Simulation summary

SiO₂(101) (α-cristobalite, 4.9 single silanols/nm²), gain peak (mostly the O-H stretch of hydrogen-bonded OH bonded to Si) in the infrared difference spectrum (after less before, reacting groups only, field normal to the surface, 20 cm-1 line width) of the step O-HfCl2(OH)* + H2O → O-HfCl(OH)2* + HCl (earlier: HfCl4 binds at O-H and loses Cl as HCl, then H2O replaces the grafted group's Cl with OH, releasing HCl), 1.6 nm² cell by r²SCAN+rVV10 (remark: such values missed their lab check in r2SCAN+rVV10; the product may have lower forms) => harmonic wavenumber 3359 cm⁻¹